According to r2SCAN+rVV10 on rescaled r2SCAN geometries, C trapped at a vacancy in Au (Fm-3m) (C next to 5 Au) (remark: not checked against measurements) has a binding energy of interstitial carbon to the vacancy excluding ZPE (positive for attraction) of 0.19 eV and a C–vacancy binding energy (relative to interstitial C, positive for attraction, with r2SCAN ZPE correction) of 0.21 eV.
At the PBEsol on rescaled r2SCAN geometries level, the bound C–vacancy pair, with the vacancy on the Mo site, in AlMo$_{3}$ (Pm$\bar{3}$n) (C with 4 Mo and 2 Al neighbors) (remark: not checked against measurements) shows a binding energy of interstitial carbon to the vacancy excluding ZPE (positive for attraction) of 1.83 eV and a C–vacancy binding energy (relative to interstitial C, positive for attraction, with r2SCAN ZPE correction) of 1.87 eV.